DFT results

At the DFT-LDA level, CaAs2 (C2/m) shows a density of states within about 0.2 eV of the Fermi level of 0.280 states/eV per atom. According to WC, hexagonal InMo$_{4}$C$_{2}$As (P$\bar{6}$m2, no. 187) has a density of states within about 0.2 eV of the Fermi level of 0.601 states/eV per atom. According to sX-LDA, cubic Ga$_{2}$CuPd (Fm$\bar{3}$m, no. 225) has a density of states within about 0.2 eV of the Fermi level of 0.177 states/eV per atom and a mean Fermi velocity of 14.33 10⁵ m/s. According to optB88-vdW, tetragonal Cu$_{2}$ZrCa (P4/mmm, no. 123) has a density of states within about 0.2 eV of the Fermi level of 0.940 states/eV per atom. At the DFT (PBEsol) level, orthorhombic ordered Ba$_{0.5}$Sr$_{0.5}$Cu$_{2}$ (Immm, no. 71) shows a density of states within about 0.2 eV of the Fermi level of 0.409 states/eV per atom, a shear modulus (Hill average) of 23.28 GPa, a Young's modulus (Hill average) of 60.37 GPa, a Poisson's ratio (Hill average) of 0.297, a longitudinal speed of sound in a polycrystal of 3.682 km/s and a transverse speed of sound in a polycrystal of 1.980 km/s. At the r2SCAN meta-GGA level, orthorhombic PtScMg (Cmcm, no. 63) shows a density of states within about 0.2 eV of the Fermi level of 0.592 states/eV per atom. At the HISS level, tetragonal Al$_{2}$PtNb (P4/mmm, no. 123) (uniaxial [001] strain of -0.75%) shows a density of states within about 0.2 eV of the Fermi level of 0.351 states/eV per atom and a mean Fermi velocity of 5.550 10⁵ m/s. At the HSE06 hybrid DFT level, Ti3NiPd2Ge3 (Amm2) (+4.5% uniaxial strain along [100]) shows a density of states within about 0.2 eV of the Fermi level of 0.317 states/eV per atom, an energy relative to the unstrained cell of 13.23 meV/atom and a uniaxial stress, positive in tension of 6.741 GPa. According to rev-vdW-DF2, tetragonal SnAu$_{4}$Sb (P4/mmm, no. 123) has a density of states within about 0.2 eV of the Fermi level of 0.334 states/eV per atom. At the DFT-LDA level, Hf2TiSe6 (R-3) shows a density of states within about 0.2 eV of the Fermi level of 0.137 states/eV per atom. At the DFT (PBEsol) level, cubic Nb$_{3}$Ti (Fm$\bar{3}$m, no. 225) shows a density of states within about 0.2 eV of the Fermi level of 1.796 states/eV per atom, a mean Fermi velocity of 4.116 10⁵ m/s, a shear modulus (Hill average) of 21.32 GPa, a Young's modulus (Hill average) of 61.30 GPa, an elastic constant C11 of 213.0 GPa and an elastic constant C12 of 138.8 GPa. Experiment gives Ti0.25Nb0.75 (alloy, Im-3m) a Young's modulus of 104 GPa (298 K, dynamic impact). At the DFT (PBEsol) level, rhombohedral Sn$_{2}$Au$_{2}$InAg (R3m, no. 160) shows a density of states within about 0.2 eV of the Fermi level of 0.315 states/eV per atom, a shear modulus (Hill average) of 13.18 GPa, a Young's modulus (Hill average) of 37.52 GPa, an elastic constant C11 of 102.9 GPa, an elastic constant C12 of 72.69 GPa and an elastic constant C13 of 68.82 GPa. At the DFT (PBEsol) level, cubic MnCr$_{2}$Zr (F$\bar{4}$3m, no. 216) (keeping the TiCr$_{2}$Mn lattice) shows a density of states within about 0.2 eV of the Fermi level of 0.609 states/eV per atom, a mean Fermi velocity of 4.339 10⁵ m/s and a largest spin moment on one atom of 0.000 μB. At the DFT-LDA level, monoclinic MoZr$_{2}$S$_{6}$ (C2/m, no. 12) shows a density of states within about 0.2 eV of the Fermi level of 0.581 states/eV per atom and a largest spin moment on one atom of 0.000 μB. According to optB86b-vdW, ZrV2Mo3 (Cmmm) (on the lattice of TiV2Mo3) has a density of states within about 0.2 eV of the Fermi level of 0.915 states/eV per atom. At the rSCAN level, orthorhombic Pd$_{2}$Nb (Cmcm, no. 63) shows a density of states within about 0.2 eV of the Fermi level of 0.834 states/eV per atom.